{"compound": "CH3-precovered (7.4 nm⁻²), Si-terminated Mo3Si(110) with adsorbed MoCl4", "system": "1.35 nm² cell", "method": "RPBE//rev-vdW-DF2", "remark": "the same calculation in rev-vdW-DF2 missed its lab check on clean surfaces; the layer has a lower arrangement that the search missed", "adsorption energy, with more negative values meaning stronger binding [eV]": 0.22}
{"compound": "Mo((CH3)3CN)2(N(CH3)2)2 adsorbed on Mo(321) precovered with 7.8 O per nm²", "system": "1.67 nm² cell", "method": "r²SCAN+rVV10//rev-vdW-DF2", "remark": "the same calculation in rev-vdW-DF2 missed its lab check on clean surfaces; the layer rearranges into a higher form than its reference, and a lower one may exist; it may split as it lands", "adsorption energy, with more negative values meaning stronger binding [eV]": -3.25}
{"compound": "SiH4 adsorbed on the Co/Si-terminated (100) surface of CoSi precovered with 3.2 Me-amd per nm²", "system": "1.56 nm² cell, Me-amd: N,N'-dimethylacetamidinate", "method": "rev-vdW-DF2", "remark": "this method missed its lab check on clean surfaces; it may split as it lands; the layer has a lower arrangement that the search missed", "adsorption energy, with more negative values meaning stronger binding [eV]": -0.87}
{"compound": "Si-terminated tetragonal WSi2(112) with 14.5 F per nm² preadsorbed plus a further adsorbed F atom", "system": "1.24 nm² cell", "method": "optB88-vdW//rev-vdW-DF2", "remark": "the same calculation in rev-vdW-DF2 missed its lab check on clean surfaces; the surface itself rearranges; the layer rearranges into a lower form than its reference; may include a further rebuilding of the surface", "adsorption energy, with more negative values meaning stronger binding [eV]": -4.24, "change in E_ads with respect to the pristine surface (positive = less strongly bound) [eV]": 1.39}
{"compound": "AlCl3/D0_23-ZrAl3(110) (Al-terminated)", "method": "RPBE//rev-vdW-DF2", "remark": "the same calculation in rev-vdW-DF2 missed its lab check", "adsorption energy, with more negative values meaning stronger binding [eV]": -1.38, "formation energy E_f with respect to solid aluminum and gaseous HCl and H2 [eV]": -4.27}
{"compound": "SiH3(NiPr2) adsorbed on GaN(0001), with OH on three in four of the top Ga atoms and H2O on the rest", "system": "coverage 0.95 per nm², intact", "method": "r²SCAN+rVV10", "remark": "not checked against measurements; the slab has an unscreened polarization field; the surface is metastable, as it has a lower form", "E_ad (negative values indicate attraction to the surface) [eV]": -0.58}
{"compound": "SiF4 adsorbed on bare monoclinic HfO2(001)", "system": "coverage 0.95 per nm², intact", "method": "ωB97M-V//r²SCAN+rVV10", "remark": "not checked against measurements; the surface is metastable, as it has a lower form; at best metastable, as a reacted form is lower in r2SCAN+rVV10; a bond of the surface opens", "E_ad (negative values indicate attraction to the surface) [eV]": -2.60}
{"compound": "N(CH3)2-precovered (3.6 nm⁻²), Al-terminated Al3Ti(110) with adsorbed H2", "system": "1.4 nm² cell", "method": "r²SCAN+rVV10//rev-vdW-DF2", "remark": "the same calculation in rev-vdW-DF2 missed its lab check on clean surfaces", "adsorption energy, with more negative values meaning stronger binding [eV]": -0.07, "change in E_ads with respect to the pristine surface (positive = less strongly bound) [eV]": -0.02}
{"compound": "HCOOH(ads) on Ru(0001) precovered with cyclopentadienyl (Cp) groups at 1.3 per nm²", "system": "1.59 nm² cell", "method": "RPBE//rev-vdW-DF2", "remark": "the same calculation in rev-vdW-DF2 missed its lab check on clean surfaces", "adsorption energy, with more negative values meaning stronger binding [eV]": -0.07}
{"compound": "Ru(EtCp)2 adsorbed on bare NiSi(010), in the setting Pnma, whose b is the shortest axis", "system": "coverage 0.44 per nm², intact", "method": "r²SCAN+rVV10", "remark": "not checked against measurements; partly dissociated, with a bond stretched by over 18%; the thin slab distorts; the surface is metastable, as it has a lower form", "E_ad (negative values indicate attraction to the surface) [eV]": -2.68}
{"compound": "W(CO)6 adsorbed on fluorinated β-Ga2O3(010), with 2.9 terminal F and 8.7 bridging F per nm²", "system": "coverage 0.73 per nm², intact", "method": "HSE06-D3//r²SCAN+rVV10", "remark": "not checked against measurements; the surface is metastable, as it has a lower form", "E_ad (negative values indicate attraction to the surface) [eV]": -0.95}
{"compound": "HF adsorbed on Si-terminated IrSi(011) (axes b < a < c) carrying 5.1 preadsorbed F per nm²", "system": "1.57 nm² cell", "method": "r²SCAN+rVV10//rev-vdW-DF2", "remark": "the same calculation in rev-vdW-DF2 missed its lab check on clean surfaces", "adsorption energy, with more negative values meaning stronger binding [eV]": -0.39, "change in E_ads with respect to the pristine surface (positive = less strongly bound) [eV]": 0.00}